CoSn/amorphous SiO2 by DFT-r2SCAN (remark: a learned potential made the glass) → eWF 4.33 eV, electrode work function (WF) after interface cleavage 4.39 eV, unrelaxed work of separation 0.03 J m⁻²
Im-3m Nb(110) on Pm-3m KTaO3(110) by r2SCAN+rVV10 (remark: this method failed a lab check: work of separation) → ideal work of separation (W_sep) 2.00 J m⁻²
Sn(101) on a PbTi3O7(001) substrate by r2SCAN+rVV10 → shortest interatomic distance across the interface 2.19 Å, interfacial dipole energy -0.191 eV
Gd2BiO2(001) on a ZnAl2Te4(100) substrate by r2SCAN+rVV10 (remark: this method failed a lab check: work of separation) → ideal work of separation (W_sep) 1.58 J m⁻²
SrHg(100) on a TiC(100) substrate by r2SCAN+rVV10 → ideal work of separation (W_sep) 1.41 J m⁻², shortest interatomic distance across the interface 2.74 Å, contact potential difference V_CPD -1.69 eV
BaO(100) on a LaTaO4(100) substrate by r2SCAN+rVV10 → ideal work of separation (W_sep) 1.21 J m⁻², shortest interatomic distance across the interface 2.31 Å, interfacial dipole energy -1.64 eV
(111) L12 HfAl3 surface by DFT-r2SCAN → γ_surf 1.08 J m⁻²
tetragonal YSi2(001) on a Ti3AlN(100) substrate by r2SCAN+rVV10 → ideal work of separation (W_sep) 3.56 J m⁻², shortest interatomic distance across the interface 2.61 Å, contact potential difference V_CPD 0.870 eV